First-principles data

NbSb$_3$O$_7$(010) (C222$_1$)
functional: r2SCAN
remark: perhaps lowered by a distortion
surface energy: 0.10 J/m2